Calculated properties

Calculations on the gas-phase reaction ZnMe(OSiMe3) → ZnMe + OSiMe3 with PBE0-D3(BJ) yield a Zn-L bond length in the reactant (L = leaving ligand, bound through O) of 1.755 angstrom, an overall Wiberg-Mayer bond order between the leaving ligand and the rest of the complex of 0.38, a reciprocal of the compliance constant of the bond that breaks of 358 N/m, a total Bader charge of the departing ligand in the reactant complex of -0.67 e and an electronic dissociation energy to unrelaxed fragments of 449 kJ/mol.
With PBE0-D3(BJ), we obtain for the gas-phase reaction ZnH(OH) → ZnH + OH a Zn-L bond length in the reactant (L = leaving ligand, bound through O) of 1.765 angstrom, an overall Wiberg-Mayer bond order between the leaving ligand and the rest of the complex of 0.40, a reciprocal of the compliance constant of the bond that breaks of 359 N/m, a total Bader charge of the departing ligand in the reactant complex of -0.64 e and an electronic dissociation energy to unrelaxed fragments of 429 kJ/mol.
Calculations on the gas-phase reaction ZnCl(OH) → ZnCl + OH with PBE0-D3(BJ) yield a Zn-L bond length in the reactant (L = leaving ligand, bound through O) of 1.756 angstrom, an overall Wiberg-Mayer bond order between the leaving ligand and the rest of the complex of 0.50, a reciprocal of the compliance constant of the bond that breaks of 376 N/m, a total Bader charge of the departing ligand in the reactant complex of -0.60 e and an electronic dissociation energy to unrelaxed fragments of 401 kJ/mol.
Calculations on the gas-phase reaction ZnMe(hfac) → ZnMe + hfac (hfac: hexafluoroacetylacetonato) with PBE0-D3(BJ) yield a Zn-L bond length in the reactant (L = leaving ligand, bound through O) of 1.970 angstrom, an overall Wiberg-Mayer bond order between the leaving ligand and the rest of the complex of 0.34, a total Bader charge of the departing ligand in the reactant complex of -0.73 e and an electronic dissociation energy to unrelaxed fragments of 471 kJ/mol.